Computed values

HSE06 on r2SCAN geometries run on amorphous In-Ga oxide (In:Ga = 1:2), Ga atom (bonded to 4 O; 2.64 Å from the defect) at interstitial H (charge -1; as H on metal; nearest metals In at 1.8 Å, In at 1.9 Å, Ga at 2.6 Å, Ga at 3.0 Å and Ga at 3.1 Å) (remark: such values missed their lab check; a learned potential made the glass; usually not the lowest form at this charge; includes a lasting rearrangement of the glass) finished: ⁷¹Ga C_Q = 19.6 MHz
HSE06 run on Al3YN4 (Cm), Sr_Al, atomically ordered alloy, substitution at the 2a Wyckoff site, 4 neighbouring N atoms, average site–N distance 1.96 Å, atoms exchanged with the pure elements (remark: a lower state may be missing; not checked against measurements) finished: formation energy with the Fermi level at midgap = 2.17 eV, lowest-formation-energy charge state at midgap = -1 e, defect formation energy at the valence band maximum (q = +1) = 3.49 eV, defect formation energy at the valence band maximum (q = 0) = 3.55 eV, defect formation energy at the valence band maximum (q = -1) = 4.04 eV
r2SCAN run on O-substituted N dangling bond (two Si and one Al back-bond) near the interface of Si3N4 grown on the polar faces of Al0.25Ga0.75N, d = 1.1 Å into a-Si3N4 from the metal-polar (0001) Al0.25Ga0.75N interface (#1) (remark: one site in one model; shallow levels aren't counted) finished: stable charge state across the Al0.25Ga0.75N band gap = 0.00 e
RPBE//r2SCAN+rVV10 run on (-111) HfF4 surface, reaction Hf* + 4 F* + 4 HCl(g) → Hf vacancy + HfCl4(g) + 4 HF(g) at a top Hf atom (originally bonded to 6 F), 1.78 nm² surface cell (remark: r2SCAN+rVV10 missed its lab check on which materials etch) finished: total reaction energy per atom removed = 2.06 eV
RPBE//rev-vdW-DF2 run on the reaction Rh(EtCp)(chd)* → Rh(cyclo[CH2CHCHCHCHCH])(EtCp)* + H* on Rh(211) precovered with 7.9 O per nm², 1.78 nm² cell, chd: 1,3-cyclohexadiene (remark: the layer rearranges into a higher form than its reference, and a lower one may exist) finished: transition-state energy relative to the gas-phase reactant = 3.05 eV, change in transition-state energy from the clean surface, with both energies relative to the gas = 2.87 eV
LC-ωPBE-D3(BJ)/SMD//B3LYP-D4 run on aqueous cleavage of the Si-B bond of SiH2(OH)-BH3⁻ (a cluster model of boron-doped silicon) by OH⁻ with N(CH3)4⁺, direct mechanism with no adduct intermediate, 3 additional explicit waters, preformed etchant complex at 1 mol/L (remark: this method missed its lab check) finished: activation free energy at 25 °C (largest rise from the reactants or any earlier minimum) = 140.5 kJ/mol, base-10 logarithm of the per-bond Eyring rate in s⁻¹ at 25 °C and a pre-associated etchant concentration of 1 mol L⁻¹ = -11.8
HISS run on ZnGaInO4 (P2/m), O_i-W_In associate, cation-ordered structure, In site coordinated by 6 O, average distance 2.19 Å, total magnetic moment 0 μB for q = +1 and 1 μB for q = 0, metastable configuration for q = +1 finished: mass-weighted atomic displacement between the relaxed +1 and 0 charge states = 2.63 amu^½ Å, maximum displacement of any atom between the q = +1 and q = 0 geometries = 0.14 Å
HISS run on alpha-quartz SiO2 (P3221), Sn_Si-P_Si associate, total magnetic moment 0 μB for q = +1 and 1 μB for q = 0 (remark: other motions may carry the capture; one vibration describes it poorly; such barriers missed their lab check, and real ones can be far lower) finished: electron capture barrier from Marcus theory (initial charge state +1) = 0.14 eV
RPBE//r2SCAN+rVV10 run on bare Nb(110) following oxygen adsorption, 3.3 × 10¹⁴ cm⁻² O added, reaction O(g) → O(surface), 0.92 nm² surface cell (remark: r2SCAN+rVV10 missed its lab check) finished: mean ΔE_rxn from zero up to this coverage = -7.42 eV
HSE06 on r2SCAN+rVV10 geometries run on antipolar orthorhombic (Pbca) Hf0.5Zr0.5O2 with Er on 6.25% of the cation sites and compensating vacancies on 1.56% of the O sites, clamped to the polar phase's (001) plane at +2% biaxial strain, in its own lowest orientation, one quasi-random Hf15Zr15Er2O63 cell (remark: not checked against measurements) finished: relative energy (polar Pca2_1 film = 0) = -12.1 meV per formula unit
HSE06 run on substitutional Ti at the Mo site in a freestanding 2H-MoS2 monolayer under a compressive biaxial strain of 2% (remark: a lower bound, as the guest's own compounds aren't counted; not checked against measurements) finished: Mo-rich formation energy for charge state q = 0, with titanium supplied from its hcp metal = 0.25 eV, S-rich formation energy for charge state q = 0, with titanium supplied from its hcp metal = -2.63 eV
rev-vdW-DF2 run on reaction Ti(C6H6)2* → Ti(cyclo[CCHCHCHCHCH])(C6H6)* + H* on Si-terminated C54-TiSi2(111) precovered with 17.6 Ti per nm², surface cell area 1.82 nm² (remark: this method missed its lab check on clean surfaces' barriers; the surface itself rearranges) finished: transition-state energy relative to the gas-phase reactant = -4.08 eV, change in transition-state energy from the clean surface, with both energies relative to the gas = -3.60 eV
r2SCAN run on hafnon (HfSiO4), Ti_Hf-F_O associate, charge -1, Cs symmetry, local vibrational mode: the only one, mainly a stretch of Si-F, in a phonon gap (remark: its lab check passed, but had no case like this) finished: mode frequency (harmonic) = 757 1/cm, ω_harm (²⁸Si → ³⁰Si at one Si 1.64 Å from defect F) = 747 1/cm
HSE06 run on 4H-SiC (P63mc), Ir on Si's site, 4H polytype, charge -1, spin 1, on the hexagonal site of Si, about Cs symmetry (remark: the ground state is unsure) finished: spin population summed over all C atoms = 0.75 electrons, spin population summed over all Ir atoms = 0.84 electrons, spin population summed over all Si atoms = 0.41 electrons
harmonic transition-state theory on rev-vdW-DF2 run on reaction IrCl(CO)3* → Ir(CO)3* + Cl* on Si-terminated IrSi(011) (axes b < a < c) precovered with 7.6 CH3 per nm², surface cell area 1.57 nm² (remark: this method missed its lab check on clean surfaces' barriers; an adsorbed state may be short-lived; the saddle has no imaginary mode on a rigid slab; the surface itself rearranges; the layer rearranges into a higher form than its reference, and a lower one may exist; may be too fast, as any rise to the separated fragments isn't counted) finished: base-10 logarithm of the forward reaction rate constant in s⁻¹ at 200 °C = -0.6, base-10 logarithm of the forward reaction rate constant in s⁻¹ at 300 °C = 1.0, base-10 logarithm of the forward reaction rate constant in s⁻¹ at 400 °C = 2.1
PBEsol run on Cl on the Si site at the coincidence interface between tetragonal MoSi2(110) and N-terminated TaN(0001) in the WC structure, Γ = 1/0.71 atoms/nm², 4:9 interface supercell, twisted by 0.1°, TaN lattice strained 2.8% and 2.5% (remark: the same calculation in r2SCAN missed its lab check; an idealized interface, with no sites tried inside the TaN; the fracture surfaces are metastable) finished: Rice-Wang change in work of separation per solute atom, solute on the TaN fracture surface (negative if embrittling) = -2.25 eV